{"compound": "Au3Cu2In", "space_group": "P-6m2", "system": "on the lattice of Au3Ag2In", "method": "GGA-PBEsol", "mean nearest-neighbour distance [angstrom]": 2.794, "⟨d⟩ from the Cu site to its 12 NNs [angstrom]": 2.887}
{"compound": "Ca4MgTe5", "space_group": "Immm", "system": "+2% biaxial strain in the (001) plane, other dimensions held", "method": "HSE06 hybrid DFT", "calculated band gap [eV]": 2.48}